Simulation summary

With r2SCAN, we obtain for a Te-vacancy complex (Te_Si–V_Si) in Si (lowest-energy configuration for each charge state) (remark: the spin is unsure) a (0/+) level relative to the valence band maximum of 0.28 eV, a linear pressure coefficient of ε(+1/0) − E_VBM of 0 meV/GPa and a pressure dependence of the (+1/0) level depth below EC, d(EC − ET)/dP of -17 meV/GPa.

With rev-vdW-DF2, we obtain for an adlayer of HCOO on Rh(100) (1.16 nm² cell) (remark: a forced packing, past saturation) a work function at a coverage of 11.2 per nm² of 6.93 eV, a Bader net charge per adsorbed species (mean) at 11.2/nm² of -0.44 e, a work function at a coverage of 12.0 per nm² of 7.24 eV and a Bader net charge per adsorbed species (mean) at 12.0/nm² of -0.44 e.

Calculations on O-site C (C_O) in magnesium oxide MgO (μ_tot(q = -1) = 1 μB, μ_tot(q = -2) = 0 μB) with HISS + one-dimensional multiphonon theory with HSE06 coupling (remark: other routes probably dominate; depends on where the coupling is taken; such values missed their lab check badly, and real capture can be far faster) yield a direct multiphonon electron capture cross-section at 300 K, charge state -1 of 4.5e-24 cm².

Calculations on a-La2O3/a-HfO2 interface with a nearby oxygen vacancy (interface 1, depth 0.5 Å into a-HfO2, CN(Hf) = 2, CN(La) = 2) with r2SCAN (remark: one site in one model; the glass itself may hold the carrier; a lower structure may be missing; the same calculation in HSE06 missed its lab check) yield an ε(+2/+1) − E_VBM, a-La2O3 of 2.86 eV.

With ωB97M(2) with measured sublimation enthalpies, we obtain for the reaction Co(acac)2(g) + 4 Zn(C2H5)2(g) → Co(s) + 4 Zn(g) + 2 CH3CCH(g) + 8 C2H4(g) + 4 CO(g) + 7 H2(g) (acac: acetylacetonate) (remark: the same calculation in ωB97M-V missed its lab check) a reaction enthalpy at 298 K of 15.85 eV.

Calculations on the band of the twist of NH2 bonded to Mo and N (mixed with the rock of NH2 bonded to Mo and N; one mode per cell) at the reacting site after the step N2H4 → NHNH2* + H* (N2H4 dissociates at a bond to H) on clean Mo(110) (supercell cross-section 1.1 nm²) with r2SCAN+rVV10 (remark: the product may have lower forms) yield a weight of the assigned motion in the band of 73 %.

With CCSD(T)//ωB97X-D3(BJ), we obtain for the gas-phase dissociation Se(NEt2)(OH) → Se(NEt2) + OH (remark: not checked against measurements) a 0 K bond dissociation energy of 2.61 eV.

Calculations on a free-standing 0.83 nm thick (110) film of PtAl2 [Fm-3m] (4 atomic layers, 300 K, current along [1-10]) with RPBE on rescaled r2SCAN geometries (remark: not checked against measurements) yield a ballistic Landauer conductance per unit width at μ − EF = -0.2 eV of 6.55 G₀/nm, a ballistic Landauer conductance per unit width at μ − EF = -0.1 eV of 7.33 G₀/nm, a ballistic Landauer conductance per unit width at μ − EF = +0.1 eV of 7.17 G₀/nm and a ballistic Landauer conductance per unit width at μ − EF = +0.2 eV of 8.06 G₀/nm.

Calculations on Hf-site Ti (Ti_Hf) in hafnon (HfSiO4) (charge +1, spin 1/2, about C1 symmetry, nucleus: Ti with 7 O at 1.93 to 2.23 Å, part of the defect, 2.82 Å from the atom with the most spin) with DD-PBE0 on HSE06 geometries (remark: transition-metal guests' couplings missed their lab check) yield an isotropic part of the ⁴⁷Ti hyperfine tensor of 1.25 MHz and an axial component of the ⁴⁷Ti hyperfine tensor, (A∥ − a_iso)/2 of -0.14 MHz.

With HSE06, we obtain for H interstitial in amorphous In-Ga-Sn-O (In:Ga:Sn = 4:1:1) (independent structural model 5 with 155 atoms) (remark: a learned potential made the glass; the activation energy is too high, to judge by measurements on In-Ga-Zn oxides) a migration energy for long-range transport measured from the global-minimum site, charge state +1 of 1.43 eV.

With optB86b-vdW on r2SCAN geometries, we obtain for Re on Zr's site in ZrB2 [P6/mmm] (remark: not checked against measurements; may not be converged with the cell's size) a defect formation energy of dissolved Re, chemical potentials fixed by bulk Re and bulk Zr of 3.94 eV.

With harmonic transition-state theory on RPBE//rev-vdW-DF2, we obtain for the SiHCl3* → SiCl3* + H* step on RhSi(011) with Si termination, MnP prototype, axes b < a < c, and 10.1 F per nm² preadsorbed (cell cross-section 1.58 nm^2) (remark: the layer has a lower arrangement that the search missed; the surface itself rearranges; counts from the reactant's rearranged layer; the top may be too high, as its layer is in a higher form than the reactant's; may include a further rebuilding of the surface; any barrier to entering the layer is left out; may be too fast, as any rise to the separated fragments isn't counted) a log10 of the unblocked reaction probability per gas-surface encounter at 300 °C (no blocking by the layer) of -20.4.